The reaction Si(nBu)(OH)3 → C4H11O3Si* + H* (by O-H scission, opening one of the surface's Si-O bonds; Si(nBu)(OH)3 = butyltrihydroxysilane) on methylated amorphous SiO2 (a model of SiOCH), with 2.8 Si-CH3 and 1.4 OH per nm² (1.45 nm² cell) was studied in ωB97M-V//r²SCAN+rVV10 (remark: r2SCAN+rVV10 missed its lab check on barriers; one patch of a glass that a learned potential made; the slab may have a lower form), where its activation barrier (from the adsorbed state) equals 0.96 eV and its transition-state energy (relative to the separated reactants) equals -0.21 eV.
polar o-ZrO2 with 3.12% of the cations replaced by Sr and 1.56% of the O sites left vacant as compensation ((001) epitaxial film, biaxial strain of +3%, alloy modelled by one Zr31SrO63 SQS, spatially uniform switching by oxygen transit through the metal planes, via Pbcm) was studied in DFT (LDA) (remark: not checked against measurements), where its switching barrier equals 125.3 meV per formula unit, its energy of the reversed state relative to the start, with the dopants left in place equals -0.1 meV per formula unit and its spontaneous polarization (half the charge switched along c) equals 67.8 μC/cm².
Within hybrid DFT (HSE06), a Cu dopant on a Ti site (CuTi) in anatase O2Ti in I4_1/amd (charge -1, spin 1, about D2d symmetry, nucleus: Ti with 6 O at 1.90 to 2.01 Å, 3.01 Å from the atom with the most spin, mean of 4 alike) (remark: hardly checked against measurements for such a metal) is found to have a principal ⁴⁷Ti hyperfine value (smallest in size) of 0.56 MHz, a principal ⁴⁷Ti hyperfine value (middle in size) of 0.66 MHz, a principal ⁴⁷Ti hyperfine value (largest in size) of 1.14 MHz and a core-polarization part of the isotropic ⁴⁷Ti hyperfine coupling of -0.12 MHz.
Within rev-vdW-DF2, atomic hydrogen adsorbed on ruthenium (0001) with CO preadsorbed at 3.9 per nm² (periodic surface cell of 1.02 square nanometres) is found to have a shortest bond from adsorbate H to surface Ru of 1.89 Å.
Within LC-ωPBE-D3(BJ)/SMD//B3LYP-D4, the splitting of the Si–O bond of SiF3-OB(OH)2 (a molecular model of borosilicate glass) on reaction with HF in water (3 additional explicit water molecules, 1 M etchant, associative mechanism) (remark: this method missed its lab check) is found to have a Gibbs energy of the fourth transition state relative to the separated reactants (Si-O breaks, 25 °C) of 11.7 kJ/mol and a Gibbs energy of the product complex relative to the separated reactants (25 °C) of -11.9 kJ/mol.
Mo(111) with adsorbed MoOF was studied in rev-vdW-DF2 (remark: this method missed its lab check on binding energies), where its harmonic free energy of adsorption at 10 Pa (200 °C) equals -5.12 eV, its harmonic free energy of adsorption at 10 Pa (300 °C) equals -4.82 eV and its harmonic free energy of adsorption at 10 Pa (400 °C) equals -4.53 eV.
Within DFT (r2SCAN), the S interstitial (S(i)) in W in Im-3m (lowest-energy site, S coordinated by 6 W) (remark: rough, from a coarse k-mesh) is found to have a relaxation volume of 18.3 Å³.
An O atom (bonded to 1 In, 1 Ga and 1 Zn; 3.90 Å from the defect) at interstitial H (charge +1; as a hydroxyl; nearest metals Zn at 2.2 Å, Ga at 2.3 Å, In at 2.4 Å, In at 2.6 Å and Zn at 2.7 Å) in InGaZnO4 in the amorphous state was studied in HSE06 on r²SCAN geometries (remark: such values missed their lab check; a learned potential made the glass), where its quadrupole coupling C_Q of ¹⁷O equals 3.76 MHz.
Within hybrid DFT (HSE06), W on In's site with added H near the interface of amorphous Al2O3 on bixbyite In2O3(001) (3.7 Å into the bixbyite In2O3 from interface 1) (remark: one site in one model; the passivant doesn't stay bonded at the defect) is found to have a net spin moment (charge state +2) of 2 μB and a largest Hirshfeld spin of one atom, on W (charge state +2) of 1.54 μB.
The Sn–Sn complex (SnHf–SnHf) in monoclinic HfO2 in P2_1/c (charge 0, atom: O with 2 Sn at 2.04 to 2.11 Å and 1 Hf at 2.07 Å, 2.0 Å from the defect) was studied in DFT (r2SCAN), where its Bader charge of O (ground state) equals -1.29 e and its change in the Bader charge of O (from the perfect crystal) equals 0.00 e.
the gas-phase dissociative electron attachment e⁻ + V(OMe)3 → V(OMe)2 + OCH3⁻ was studied in ωB97M-V//ωB97X-D3(BJ) (remark: not checked against measurements), where its thermochemical threshold energy at 0 K equals 1.86 eV.
Within PBEsol ΔSCF on HSE06 geometries, an O atom (bonded to 1 P at 1.61 Å and 1 Si at 1.61 Å with an angle of 173°; bonded to the added P; 3.8 Å into the amorphous SiO2 from the interface) at a Si dangling bond (backed by three O) with P in place of the Si (charge 0; 3.1 Å into the amorphous SiO2 from the interface) in a stack of SiO2 on Si(001) (remark: atoms' shifts narrowly missed their lab check; one small model of the interface) is found to have a core-level O 1s binding-energy shift (relative to the mean line inside the amorphous SiO2 without the defect) of -0.13 eV, an initial-state part of the O 1s shift (relative to the mean line inside the amorphous SiO2 without the defect) of 0.27 eV and a final-state (screening) part of the O 1s shift (relative to the mean line inside the amorphous SiO2 without the defect) of -0.40 eV.
defect complex of an oxygen vacancy and an added fluorine atom near the a-SiO2/a-InGaZnO4 heterointerface (model 2) (1.7 angstroms inside the SiO2 (amorphous) from interface 1) was studied in hybrid DFT (HSE06) (remark: one site in one model; includes a wider rearrangement of the stack; a nearby site is lower; a lower state of another sort isn't counted; not checked against measurements), where its binding energy (positive if bound) relative to interstitial F 5.4 Å into the amorphous SiO2 (Fermi level at the VBM of amorphous InGaZnO4) equals 2.61 eV and its binding energy (positive if bound) relative to interstitial F 5.4 Å into the amorphous SiO2 (Fermi level at mid-gap of amorphous InGaZnO4) equals 3.92 eV.
The C–O complex (C(i)–O(i)) in Si (spin-1/2 center with charge +1, near-Cs symmetry) was studied in hybrid DFT (HSE06) (remark: sensitive to the k-mesh), where its net spin on all the C atoms equals 0.54 electrons, its net spin on all the O atoms equals 0.00 electrons and its net spin on all the Si atoms equals 0.46 electrons.
Within ωB97M-V/SMD//B3LYP-D4 with 12 explicit outer waters plus a DLPNO-CCSD(T) correction found without them, the aqueous equilibrium [SiF3(OH)2]⁻ + H2O ⇌ [SiF3(OH)3]²⁻ + H⁺ (remark: the same calculation in ωB97M-V/SMD missed its lab check; the method's mean absolute error on like measurements is 1.9 log units) is found to have a pKa at 25 °C of 14.1.
Within r²SCAN+rVV10//rev-vdW-DF2, TaCl5 adspecies on the Al termination of Al3Ta(110) (remark: the same calculation in rev-vdW-DF2 missed its lab check) is found to have an adsorption energy (negative if bound) of -2.57 eV and a formation energy (against Ta(s), HCl(g) and H2(g)) of -6.73 eV.
Within DD-PBE0 on HSE06 geometries, a N dopant on an O site (NO) in monoclinic Ga2O3 (charge 0, spin 1/2, on the O site with 3 Ga at a mean 1.87 Å, about Cs symmetry, nucleus: Ga with 4 O at 1.83 to 1.86 Å, 3.39 Å from the atom with the most spin, mean of 2 alike) is found to have a net spin on the atom (in its Voronoi cell) of -0.001 electrons.
Within CCSD(T)//PBE0-D3(BJ), the gas-phase reaction La(NEtMe)3 → LaH(NEtMe)2 + MeN=CHMe (remark: not checked against measurements; the saddle lies below the separated products) is found to have an activation enthalpy at 298 K (one step) of 87.7 kJ/mol.
heavily bismuth-doped 3C-SiC (F-43m, doping concentration 3.0×10²¹ cm⁻³, 6.25% C-site substitution) (non-SOC calculation, ordered array of neutral impurities, host at its undoped r2SCAN lattice constants) was studied in DFT (r2SCAN) (remark: not checked against measurements; the valence band edge is ill-defined), where its calculated mean energy of the Bi p level in the gap (above the valence band edge) equals 0.26 eV, its calculated bottom of the Bi p level in the gap (above the valence band edge) equals -0.28 eV, its calculated top of the Bi p level in the gap (above the valence band edge) equals 0.83 eV, its filling of the Bi p level in the gap equals 100 % and its share on Bi of the Bi p level in the gap equals 31 %.
Within ωB97X-D3(BJ), gaseous VI⁺ (quartet, cation of: vanadium monoiodide) is found to have a zero-point energy of 0.020 eV and a harmonic wavenumber of 329 cm-1.
Within B3LYP-D4/C-PCM with no outer waters, [MoO2F(OH)(H2O)2](aq) (dist. oct., spin mult. 1) is found to have a highest harmonic wavenumber of 3826 cm-1.
Within DFT (r2SCAN), an O atom (bonded to 1 Ga and 2 Zn; 3.96 Å from the defect) at an O vacancy holding one H (charge +1; as H on metal; the missing O was bonded to 1 In, 1 Ga and 2 Zn; nearest metals In at 2.0 Å, Zn at 2.3 Å, Zn at 2.4 Å, Ga at 2.7 Å and Zn at 3.5 Å) in amorphous In-Ga-Zn-O (In:Ga:Zn = 1:1:2) (remark: not checked against measurements; a learned potential made the glass; includes a lasting rearrangement of the glass; without the cell's charged background, about 0.2 eV higher per unit of positive charge; with the core hole its sign may differ) is found to have an initial-state O 1s binding-energy shift (relative to its element's mean in the defect-free film) of -0.50 eV and an initial-state O 1s binding-energy shift (relative to the same atom without the defect) of -0.08 eV.
The Ru interstitial (Ru(i)) in Al5O12Y3 garnet (μi = μi(pure element) for every species) was studied in rev-vdW-DF2 with HSE06 band edges (remark: a lower state may be missing; not checked against measurements), where its formation energy with Fermi level in mid gap equals 6.73 eV and its most stable charge with Fermi level in mid gap equals 2 e.
Within PBEsol on rescaled r²SCAN geometries (VASP), hydrogen interstitial at a coherent twin boundary (CTB) lying on (111) in GaP in F-43m (rotation-related twin domains, q = +1, E − E_bulk, with E_bulk at its most stable bulk site on the polar boundary's lower-energy side) (remark: not checked against measurements; uncertain by about 0.005 eV from the potential step across the fault) is found to have a site energy (0.1 Å from the fault's middle towards the cation face, beside 1 P) of -0.044 eV.